Computed values

With r2SCAN+rVV10, we obtain for CdSn2O2Br2 [C2/m, No. 12] an average distance d_avg from Sn to the 3 nearest atoms of 2.220 Å. Calculations on MgRh5 [P-62m] with r2SCAN+D3(BJ) yield a volume per atom of 14 Å³/atom.